Relaxed structures from a DFT study of SiH2Cl adsorbed on Si-terminated IrSi(011) (axes b < a < c) precovered with 8.9 Cl per nm²

They can include metastable forms and reference structures, such as a clean host or a free molecule. Learned potentials proposed many of the starting structures, and made any amorphous part.

A slab (Cl15H2Ir48Si49), relaxed in rev-vdW-DF2 with the first 48 atoms held:
114
Lattice="13.176 0 0 -5.5698 11.9409 0 0 0 22.5" pbc="T T F"
Si 6.923 2.416 6
Si -0.296 2.818 6
Si 2.237 5.401 6
Si 8.194 5.803 6
Si -2.449 8.386 6
Si 3.507 8.788 6
Si 6.04 11.371 6
Si -1.179 11.774 6
Ir 0.398 0.6 6.788
Ir 4.62 2.107 6.788
Ir 8.888 3.585 6.788
Ir -0.066 5.092 6.788
Ir 4.201 6.571 6.788
Ir 8.423 8.078 6.788
Ir -0.485 9.556 6.788
Ir 3.737 11.063 6.788
Ir 6.696 0.194 7.05
Ir 10.963 1.672 7.05
Ir 2.009 3.179 7.05
Ir 6.277 4.657 7.05
Ir -2.677 6.164 7.05
Ir 1.59 7.643 7.05
Ir 5.812 9.15 7.05
Ir -3.096 10.628 7.05
Si 2.703 0.961 7.837
Si 8.66 1.364 7.837
Si 11.193 3.947 7.837
Si 3.973 4.349 7.837
Si 6.506 6.932 7.837
Si -0.713 7.334 7.837
Si 1.82 9.917 7.837
Si 7.777 10.319 7.837
Si 12.434 0.724 8.916
Si 5.215 1.126 8.916
Si 7.747 3.709 8.916
Si 0.528 4.111 8.916
Si 3.061 6.694 8.916
Si 9.018 7.096 8.916
Si -1.625 9.68 8.916
Si 4.331 10.082 8.916
Ir 10.131 0.415 9.704
Ir 1.222 1.894 9.704
Ir 5.444 3.401 9.704
Ir 9.712 4.879 9.704
Ir 0.758 6.386 9.704
Ir 5.025 7.864 9.704
Ir -3.929 9.371 9.704
Ir 0.339 10.849 9.704
Ir 2.831 4.484 9.935
Ir -1.841 7.497 9.895
Ir -1.342 3.006 9.998
Ir 7.085 5.939 9.973
Ir 2.437 8.977 9.998
Ir 6.647 10.463 9.997
Ir -2.253 11.937 9.961
Ir 7.563 1.564 10.058
Si 3.511 2.288 10.748
Si 9.572 2.678 10.739
Si -1.183 5.312 10.713
Si 4.807 5.636 10.762
Si 7.306 8.234 10.818
Si 0.133 8.627 10.757
Si 2.592 11.277 10.77
Si -4.524 11.597 10.761
Si 0.142 2.055 11.832
Si 8.573 5.14 11.829
Si 1.408 5.493 11.815
Si 3.947 8.087 11.828
Si -0.738 11.044 11.837
Si 5.177 11.47 11.827
Si 6.052 2.555 11.869
Si -3.327 8.415 11.865
Ir -2.55 6.203 12.48
Ir 10.991 1.803 12.596
Ir 2.088 3.275 12.574
Ir 1.639 7.751 12.578
Ir -3.046 10.714 12.578
Ir 6.746 0.323 12.653
Ir -0.498 4.312 12.746
Ir 5.873 9.285 12.675
Ir 4.134 1.35 12.806
Ir 8.334 2.878 12.816
Ir 3.708 5.864 12.818
Ir -0.987 8.803 12.812
Ir 3.247 10.321 12.805
Ir 7.506 11.792 12.816
Ir 6.29 4.8 12.861
Ir 7.947 7.32 12.881
Si 10.451 4.005 13.607
Si 8.954 0.668 13.677
Si 1.921 0.922 13.673
Si 4.242 3.624 13.68
Si -0.472 6.608 13.669
Si 5.622 7.053 13.71
Si 8.116 9.59 13.707
Si 1.011 9.91 13.666
H 6.067 4.792 14.477
Cl 5.534 0.71 14.748
Cl 11.86 0.833 14.704
Cl 0.838 3.635 14.684
Si 7.792 4.186 14.698
Cl 2.386 6.776 14.705
Cl -2.228 9.735 14.713
Cl 4.63 9.741 14.746
Cl 8.548 6.114 15.255
Cl 1.981 0.839 15.74
Cl 10.572 3.771 15.708
Cl -0.631 6.616 15.733
Cl 1.08 9.807 15.732
Cl 8.847 0.706 15.752
Cl 4.194 3.623 15.762
Cl 5.502 6.971 15.797
Cl 7.975 9.611 15.779
H 7.382 3.578 15.987

A slab (Cl15H2Ir48Si49), relaxed in rev-vdW-DF2 with the first 48 atoms held:
114
Lattice="13.176 0 0 -5.5698 11.9409 0 0 0 22.5" pbc="T T F"
Si 6.923 2.416 6
Si -0.296 2.818 6
Si 2.237 5.401 6
Si 8.194 5.803 6
Si -2.449 8.386 6
Si 3.507 8.788 6
Si 6.04 11.371 6
Si -1.179 11.774 6
Ir 0.398 0.6 6.788
Ir 4.62 2.107 6.788
Ir 8.888 3.585 6.788
Ir -0.066 5.092 6.788
Ir 4.201 6.571 6.788
Ir 8.423 8.078 6.788
Ir -0.485 9.556 6.788
Ir 3.737 11.063 6.788
Ir 6.696 0.194 7.05
Ir 10.963 1.672 7.05
Ir 2.009 3.179 7.05
Ir 6.277 4.657 7.05
Ir -2.677 6.164 7.05
Ir 1.59 7.643 7.05
Ir 5.812 9.15 7.05
Ir -3.096 10.628 7.05
Si 2.703 0.961 7.837
Si 8.66 1.364 7.837
Si 11.193 3.947 7.837
Si 3.973 4.349 7.837
Si 6.506 6.932 7.837
Si -0.713 7.334 7.837
Si 1.82 9.917 7.837
Si 7.777 10.319 7.837
Si 12.434 0.724 8.916
Si 5.215 1.126 8.916
Si 7.747 3.709 8.916
Si 0.528 4.111 8.916
Si 3.061 6.694 8.916
Si 9.018 7.096 8.916
Si -1.625 9.68 8.916
Si 4.331 10.082 8.916
Ir 10.131 0.415 9.704
Ir 1.222 1.894 9.704
Ir 5.444 3.401 9.704
Ir 9.712 4.879 9.704
Ir 0.758 6.386 9.704
Ir 5.025 7.864 9.704
Ir -3.929 9.371 9.704
Ir 0.339 10.849 9.704
Ir 7.115 5.972 9.943
Ir -1.848 7.474 9.888
Ir -2.255 11.931 9.936
Ir 7.528 1.511 9.987
Ir -1.372 2.983 9.967
Ir 2.842 4.497 10.023
Ir 2.422 8.954 9.952
Ir 6.647 10.48 10.003
Si 4.839 5.65 10.731
Si 7.297 8.263 10.744
Si 0.121 8.622 10.738
Si -4.524 11.622 10.742
Si 3.494 2.275 10.761
Si 9.532 2.66 10.76
Si -1.175 5.268 10.761
Si 2.614 11.242 10.772
Si 0.106 2.084 11.839
Si 6.054 2.482 11.815
Si 8.626 5.097 11.848
Si 3.897 8.057 11.813
Si -3.294 8.443 11.845
Si -0.744 11.059 11.818
Si 5.169 11.477 11.833
Si 1.304 5.409 11.858
Ir 6.31 4.781 12.513
Ir -2.559 6.253 12.5
Ir -3.036 10.739 12.526
Ir 6.744 0.297 12.626
Ir 10.989 1.773 12.632
Ir 1.608 7.724 12.572
Ir 5.834 9.219 12.618
Ir 7.96 7.31 12.734
Ir 4.148 1.403 12.833
Ir 8.365 2.842 12.786
Ir 1.981 3.195 12.804
Ir 3.62 5.769 12.752
Ir -0.977 8.825 12.807
Ir 3.259 10.342 12.838
Ir 7.479 11.732 12.78
Ir -0.588 4.323 12.998
Si 5.694 6.907 13.574
Si 8.972 0.675 13.696
Si 1.88 0.918 13.686
Si 4.249 3.635 13.711
Si 10.255 4.118 13.695
Si -0.494 6.656 13.72
Si 8.093 9.535 13.654
Si 1.021 9.905 13.672
H -0.847 3.662 14.5
Cl 7.044 3.756 14.645
Cl 5.517 0.621 14.737
Cl 11.905 0.807 14.706
Cl 2.642 7.008 14.658
Cl -2.238 9.743 14.667
Cl 4.691 9.666 14.731
Si 0.985 3.876 14.841
H 1.563 5.109 15.379
Cl 5.849 6.775 15.632
Cl 2.088 0.612 15.72
Cl 10.03 4.316 15.744
Cl 7.982 9.511 15.72
Cl 1.119 9.799 15.739
Cl 8.875 0.745 15.761
Cl 4.136 3.676 15.796
Cl -0.592 6.779 15.787
Cl 0.333 3.053 16.631

A slab (Cl15H2Ir48Si49), relaxed in rev-vdW-DF2 with the first 48 atoms held:
114
Lattice="13.176 0 0 -5.5698 11.9409 0 0 0 22.5" pbc="T T F"
Si 6.923 2.416 6
Si -0.296 2.818 6
Si 2.237 5.401 6
Si 8.194 5.803 6
Si -2.449 8.386 6
Si 3.507 8.788 6
Si 6.04 11.371 6
Si -1.179 11.774 6
Ir 0.398 0.6 6.788
Ir 4.62 2.107 6.788
Ir 8.888 3.585 6.788
Ir -0.066 5.092 6.788
Ir 4.201 6.571 6.788
Ir 8.423 8.078 6.788
Ir -0.485 9.556 6.788
Ir 3.737 11.063 6.788
Ir 6.696 0.194 7.05
Ir 10.963 1.672 7.05
Ir 2.009 3.179 7.05
Ir 6.277 4.657 7.05
Ir -2.677 6.164 7.05
Ir 1.59 7.643 7.05
Ir 5.812 9.15 7.05
Ir -3.096 10.628 7.05
Si 2.703 0.961 7.837
Si 8.66 1.364 7.837
Si 11.193 3.947 7.837
Si 3.973 4.349 7.837
Si 6.506 6.932 7.837
Si -0.713 7.334 7.837
Si 1.82 9.917 7.837
Si 7.777 10.319 7.837
Si 12.434 0.724 8.916
Si 5.215 1.126 8.916
Si 7.747 3.709 8.916
Si 0.528 4.111 8.916
Si 3.061 6.694 8.916
Si 9.018 7.096 8.916
Si -1.625 9.68 8.916
Si 4.331 10.082 8.916
Ir 10.131 0.415 9.704
Ir 1.222 1.894 9.704
Ir 5.444 3.401 9.704
Ir 9.712 4.879 9.704
Ir 0.758 6.386 9.704
Ir 5.025 7.864 9.704
Ir -3.929 9.371 9.704
Ir 0.339 10.849 9.704
Ir -1.384 2.995 9.938
Ir -2.266 11.925 9.95
Ir 7.535 1.52 9.979
Ir 2.851 4.495 9.958
Ir 7.115 5.971 9.955
Ir -1.83 7.483 10
Ir 2.428 8.96 9.96
Ir 6.648 10.463 9.972
Si 3.534 2.269 10.751
Si 9.528 2.67 10.767
Si 4.836 5.65 10.768
Si 7.318 8.258 10.794
Si 0.158 8.633 10.79
Si 2.622 11.248 10.786
Si -4.534 11.609 10.768
Si -1.156 5.258 10.861
Si 0.134 2.192 11.808
Si 6.097 2.555 11.829
Si 8.667 5.148 11.828
Si 1.391 5.533 11.832
Si 3.962 8.116 11.828
Si -3.262 8.535 11.842
Si -0.74 11.1 11.832
Si 5.21 11.502 11.822
Ir 6.757 0.34 12.617
Ir 11.042 1.85 12.571
Ir 2.111 3.358 12.638
Ir 6.382 4.832 12.6
Ir 1.675 7.799 12.616
Ir 5.892 9.304 12.621
Ir -2.579 6.31 12.686
Ir -3.008 10.807 12.677
Ir 8.417 2.88 12.827
Ir 3.755 5.888 12.839
Ir 7.526 11.859 12.817
Ir 4.175 1.463 12.892
Ir 7.992 7.422 12.882
Ir -0.947 8.866 12.858
Ir 3.291 10.402 12.872
Ir -0.482 4.389 13.045
Si 1.891 1.082 13.521
Si 8.969 0.71 13.723
Si 4.361 3.716 13.694
Si 10.381 3.99 13.714
Si 5.751 6.983 13.695
Si 8.121 9.686 13.709
Si 1.059 9.959 13.702
Si -0.369 6.701 13.766
Cl 11.763 0.808 14.706
H -0.437 3.648 14.69
Si 1.208 3.689 14.744
Cl 7.201 3.868 14.716
Cl 2.506 6.838 14.743
Cl 4.667 9.631 14.747
Cl 5.547 0.697 14.752
Cl 9.369 6.706 14.787
Cl -2.158 9.856 14.779
Cl 1.524 1.625 15.714
Cl 8.803 0.748 15.788
Cl 4.271 3.731 15.786
Cl 10.357 3.86 15.796
Cl -0.507 6.762 15.843
Cl 5.839 6.87 15.764
Cl 7.995 9.798 15.781
Cl 1.141 9.855 15.77
H 1.508 4.48 15.951

A slab (Cl15H2Ir48Si49), relaxed in rev-vdW-DF2 with the first 48 atoms held:
114
Lattice="13.176 0 0 -5.5698 11.9409 0 0 0 22.5" pbc="T T F"
Si 6.923 2.416 6
Si -0.296 2.818 6
Si 2.237 5.401 6
Si 8.194 5.803 6
Si -2.449 8.386 6
Si 3.507 8.788 6
Si 6.04 11.371 6
Si -1.179 11.774 6
Ir 0.398 0.6 6.788
Ir 4.62 2.107 6.788
Ir 8.888 3.585 6.788
Ir -0.066 5.092 6.788
Ir 4.201 6.571 6.788
Ir 8.423 8.078 6.788
Ir -0.485 9.556 6.788
Ir 3.737 11.063 6.788
Ir 6.696 0.194 7.05
Ir 10.963 1.672 7.05
Ir 2.009 3.179 7.05
Ir 6.277 4.657 7.05
Ir -2.677 6.164 7.05
Ir 1.59 7.643 7.05
Ir 5.812 9.15 7.05
Ir -3.096 10.628 7.05
Si 2.703 0.961 7.837
Si 8.66 1.364 7.837
Si 11.193 3.947 7.837
Si 3.973 4.349 7.837
Si 6.506 6.932 7.837
Si -0.713 7.334 7.837
Si 1.82 9.917 7.837
Si 7.777 10.319 7.837
Si 12.434 0.724 8.916
Si 5.215 1.126 8.916
Si 7.747 3.709 8.916
Si 0.528 4.111 8.916
Si 3.061 6.694 8.916
Si 9.018 7.096 8.916
Si -1.625 9.68 8.916
Si 4.331 10.082 8.916
Ir 10.131 0.415 9.704
Ir 1.222 1.894 9.704
Ir 5.444 3.401 9.704
Ir 9.712 4.879 9.704
Ir 0.758 6.386 9.704
Ir 5.025 7.864 9.704
Ir -3.929 9.371 9.704
Ir 0.339 10.849 9.704
Ir -1.364 2.993 9.899
Ir 6.637 10.458 9.942
Ir -2.256 11.931 9.949
Ir 7.533 1.534 10.011
Ir 2.837 4.487 10.012
Ir 7.125 5.978 9.965
Ir -1.831 7.482 10.01
Ir 2.443 8.969 9.985
Si 9.572 2.644 10.73
Si 4.839 5.638 10.74
Si 7.309 8.265 10.744
Si 0.171 8.624 10.739
Si 2.627 11.269 10.743
Si -4.546 11.614 10.739
Si 3.482 2.274 10.766
Si -1.166 5.24 10.818
Si 6.036 2.478 11.822
Si 8.624 5.057 11.824
Si 1.325 5.407 11.846
Si 3.91 8.009 11.826
Si -3.308 8.446 11.817
Si -0.736 11.057 11.827
Si 0.103 2.099 11.86
Si 5.208 11.485 11.864
Ir 10.981 1.847 12.541
Ir 6.311 4.766 12.542
Ir 5.863 9.225 12.548
Ir 6.761 0.27 12.634
Ir 1.615 7.712 12.569
Ir -3.036 10.735 12.552
Ir 8.327 2.796 12.734
Ir -2.643 6.244 12.654
Ir 3.265 10.255 12.746
Ir 7.497 11.787 12.743
Ir 4.155 1.393 12.825
Ir 1.983 3.197 12.821
Ir 3.644 5.756 12.782
Ir 7.942 7.329 12.803
Ir -1.007 8.786 12.765
Ir -0.554 4.393 13.039
Si 9.083 0.637 13.614
Si 5.697 6.887 13.627
Si 8.072 9.605 13.617
Si 1.038 9.892 13.632
Si 1.888 0.898 13.698
Si 4.263 3.622 13.729
Si 10.316 3.903 13.686
Si -0.41 6.676 13.736
Cl 7.135 3.764 14.638
Cl 5.604 0.66 14.74
H -0.768 4.261 14.69
Cl 2.454 6.715 14.69
Cl 9.32 6.713 14.732
Cl 4.648 9.589 14.666
Cl -2.192 9.759 14.658
Si 0.737 3.343 14.847
Cl 9.176 0.61 15.675
Cl 2.363 0.693 15.733
Cl -0.472 1.856 15.718
Cl 5.766 6.806 15.694
Cl 1.135 9.79 15.696
Cl 7.907 9.763 15.674
Cl 4.229 3.676 15.803
Cl 10.123 3.898 15.758
Cl -0.561 6.783 15.809
H 1.315 4.078 15.996

A slab (Cl15H2Ir48Si49), relaxed in rev-vdW-DF2 with the first 48 atoms held:
114
Lattice="13.176 0 0 -5.5698 11.9409 0 0 0 22.5" pbc="T T F"
Si 6.923 2.416 6
Si -0.296 2.818 6
Si 2.237 5.401 6
Si 8.194 5.803 6
Si -2.449 8.386 6
Si 3.507 8.788 6
Si 6.04 11.371 6
Si -1.179 11.774 6
Ir 0.398 0.6 6.788
Ir 4.62 2.107 6.788
Ir 8.888 3.585 6.788
Ir -0.066 5.092 6.788
Ir 4.201 6.571 6.788
Ir 8.423 8.078 6.788
Ir -0.485 9.556 6.788
Ir 3.737 11.063 6.788
Ir 6.696 0.194 7.05
Ir 10.963 1.672 7.05
Ir 2.009 3.179 7.05
Ir 6.277 4.657 7.05
Ir -2.677 6.164 7.05
Ir 1.59 7.643 7.05
Ir 5.812 9.15 7.05
Ir -3.096 10.628 7.05
Si 2.703 0.961 7.837
Si 8.66 1.364 7.837
Si 11.193 3.947 7.837
Si 3.973 4.349 7.837
Si 6.506 6.932 7.837
Si -0.713 7.334 7.837
Si 1.82 9.917 7.837
Si 7.777 10.319 7.837
Si 12.434 0.724 8.916
Si 5.215 1.126 8.916
Si 7.747 3.709 8.916
Si 0.528 4.111 8.916
Si 3.061 6.694 8.916
Si 9.018 7.096 8.916
Si -1.625 9.68 8.916
Si 4.331 10.082 8.916
Ir 10.131 0.415 9.704
Ir 1.222 1.894 9.704
Ir 5.444 3.401 9.704
Ir 9.712 4.879 9.704
Ir 0.758 6.386 9.704
Ir 5.025 7.864 9.704
Ir -3.929 9.371 9.704
Ir 0.339 10.849 9.704
Ir 2.835 4.491 9.94
Ir 3.328 0.005 9.979
Ir 7.539 1.533 9.973
Ir -1.359 2.998 10.007
Ir 7.117 5.96 9.953
Ir -1.838 7.505 10.007
Ir 2.46 8.996 9.957
Ir 6.637 10.457 10.05
Si 3.505 2.301 10.727
Si 9.541 2.655 10.747
Si -1.181 5.304 10.743
Si 4.834 5.632 10.746
Si 2.616 11.275 10.717
Si -4.516 11.6 10.741
Si 7.296 8.236 10.775
Si 0.206 8.595 10.751
Si 0.1 2.011 11.829
Si 6.071 2.482 11.816
Si 8.646 5.073 11.834
Si -3.318 8.443 11.821
Si -0.75 10.991 11.827
Si 1.396 5.49 11.865
Si 3.91 8.019 11.871
Si 5.121 11.351 11.86
Ir 2.069 3.237 12.542
Ir 6.751 0.266 12.556
Ir 10.97 1.694 12.594
Ir 6.348 4.753 12.569
Ir -2.591 6.239 12.633
Ir 1.585 7.741 12.574
Ir -3.058 10.729 12.576
Ir -0.552 4.223 12.721
Ir 4.143 1.322 12.766
Ir 8.385 2.813 12.775
Ir 3.701 5.791 12.752
Ir 7.977 7.341 12.823
Ir -1.025 8.773 12.763
Ir 3.178 10.203 12.839
Ir 7.448 11.718 12.765
Ir 5.821 9.168 12.886
Si 8.938 0.598 13.646
Si 1.899 0.92 13.618
Si 4.278 3.601 13.607
Si 10.409 3.893 13.64
Si -0.288 6.575 13.621
Si 5.692 6.836 13.702
Si 8.159 9.581 13.692
Si 0.976 9.822 13.716
H 6.009 9.412 14.471
Cl 5.531 0.698 14.668
Cl 11.854 0.736 14.701
Cl 0.845 3.636 14.652
Cl 7.181 3.762 14.675
Cl 9.415 6.603 14.743
Cl -2.211 9.731 14.674
Si 4.115 9.472 14.816
Cl 8.785 0.72 15.72
Cl 1.965 0.85 15.685
Cl 4.11 3.736 15.666
Cl 10.516 3.789 15.704
Cl -0.237 6.557 15.688
Cl 6.129 6.66 15.737
Cl 3.274 7.823 15.746
Cl 8.059 9.642 15.783
Cl 0.818 9.909 15.786
H 4.673 10.264 15.939

A slab (Cl14Ir48Si48), relaxed in rev-vdW-DF2 with the first 48 atoms held:
110
Lattice="13.176 0 0 -5.5698 11.9409 0 0 0 22.5" pbc="T T F"
Si 6.923 2.416 6
Si -0.296 2.818 6
Si 2.237 5.401 6
Si 8.194 5.803 6
Si -2.449 8.386 6
Si 3.507 8.788 6
Si 6.04 11.371 6
Si -1.179 11.774 6
Ir 0.398 0.6 6.788
Ir 4.62 2.107 6.788
Ir 8.888 3.585 6.788
Ir -0.066 5.092 6.788
Ir 4.201 6.571 6.788
Ir 8.423 8.078 6.788
Ir -0.485 9.556 6.788
Ir 3.737 11.063 6.788
Ir 6.696 0.194 7.05
Ir 10.963 1.672 7.05
Ir 2.009 3.179 7.05
Ir 6.277 4.657 7.05
Ir -2.677 6.164 7.05
Ir 1.59 7.643 7.05
Ir 5.812 9.15 7.05
Ir -3.096 10.628 7.05
Si 2.703 0.961 7.837
Si 8.66 1.364 7.837
Si 11.193 3.947 7.837
Si 3.973 4.349 7.837
Si 6.506 6.932 7.837
Si -0.713 7.334 7.837
Si 1.82 9.917 7.837
Si 7.777 10.319 7.837
Si 12.434 0.724 8.916
Si 5.215 1.126 8.916
Si 7.747 3.709 8.916
Si 0.528 4.111 8.916
Si 3.061 6.694 8.916
Si 9.018 7.096 8.916
Si -1.625 9.68 8.916
Si 4.331 10.082 8.916
Ir 10.131 0.415 9.704
Ir 1.222 1.894 9.704
Ir 5.444 3.401 9.704
Ir 9.712 4.879 9.704
Ir 0.758 6.386 9.704
Ir 5.025 7.864 9.704
Ir -3.929 9.371 9.704
Ir 0.339 10.849 9.704
Ir 2.843 4.492 9.896
Ir -2.267 11.93 9.949
Ir 7.538 1.514 9.962
Ir -1.384 2.991 9.96
Ir 7.106 5.969 9.952
Ir -1.833 7.497 9.975
Ir 2.428 8.959 9.952
Ir 6.643 10.455 9.954
Si 3.54 2.268 10.778
Si 9.52 2.663 10.809
Si -1.188 5.292 10.781
Si 4.814 5.646 10.798
Si 7.319 8.257 10.806
Si 0.159 8.637 10.805
Si 2.632 11.25 10.803
Si -4.547 11.607 10.793
Si 0.154 2.236 11.836
Si 6.133 2.587 11.834
Si 8.653 5.181 11.826
Si 3.994 8.164 11.83
Si -3.232 8.581 11.838
Si -0.708 11.135 11.834
Si 5.267 11.544 11.835
Si 1.455 5.563 11.863
Ir 2.184 3.365 12.518
Ir 6.799 0.374 12.624
Ir 6.394 4.857 12.617
Ir -2.575 6.358 12.629
Ir 1.72 7.839 12.619
Ir 5.926 9.352 12.64
Ir 11.079 1.868 12.652
Ir -2.961 10.834 12.68
Ir -0.475 4.434 12.8
Ir 8.458 2.95 12.886
Ir 3.799 5.946 12.903
Ir 8.013 7.478 12.915
Ir -0.891 8.902 12.895
Ir 3.322 10.445 12.897
Ir 7.596 11.902 12.899
Ir 4.237 1.532 12.977
Si 1.934 1.172 13.405
Si 9.038 0.759 13.734
Si 10.456 4.039 13.691
Si -0.325 6.67 13.7
Si 5.795 7.018 13.747
Si 1.105 9.983 13.738
Si 4.26 3.779 13.791
Si 8.149 9.72 13.761
Cl 5.604 0.733 14.779
Cl 11.954 0.981 14.795
Cl 7.15 3.876 14.762
Cl 9.404 6.696 14.763
Cl 2.533 6.889 14.759
Cl 4.719 9.696 14.767
Cl -2.138 9.866 14.791
Cl 8.908 0.783 15.799
Cl 10.625 3.921 15.75
Cl -0.439 6.644 15.767
Cl 5.868 6.9 15.813
Cl 8.028 9.796 15.83
Cl 1.176 9.877 15.804
Cl 4.049 3.765 15.853
